Calculated properties

Calculations on the (110) RuIr8 surface (I4/mmm, tetragonal) (22.9 Å film) with r2SCAN yield an average nearest-neighbor distance ⟨dNN⟩ of 2.670 angstrom, a vertical distance between the film's topmost and bottommost nuclei of 20.91 angstrom and a minimum distance between any two atoms of 2.619 angstrom.
Calculations on Zr2IrZn (P21/m) with PET-OMat-S (machine-learned potential) yield a V/N of 18.9 Å3/atom.
Calculations on a (100) slab of gadolinium vanadate (about 7 Å thick) with PBEsol yield a lattice parameter along the a axis of 6.293 angstrom, a lattice constant b of 7.187 angstrom, an average nearest-neighbor distance ⟨dNN⟩ of 1.796 angstrom and a separation of the outermost nuclei along the surface normal of 6.105 angstrom.
With r2SCAN, we obtain for B-site Ga in Hf2Ru6B (Fm-3m, cubic) (1 in 4) a substitutional energy of 3.06 eV.
Calculations on Ga2Al2PSb3 (Cm, monoclinic) with HSE06 yield a minimum distance between any two atoms of 2.389 angstrom.
Calculations on InCuFe2Se4 (I-42m, tetragonal) with r2SCAN yield a largest on-site spin moment of 3.336 μ_B.
With HSE06, we obtain for the (010) surface of LiCNS (Pnma) (9.1 Å film) an average nearest-neighbor distance ⟨dNN⟩ of 1.501 angstrom, a vertical distance between the film's topmost and bottommost nuclei of 8.013 angstrom and a minimum distance between any two atoms of 1.167 angstrom.
With HSE06, we obtain for BaSr2TeS2 (Cc, monoclinic) a formation energy per atom of -2.15 eV atom⁻¹.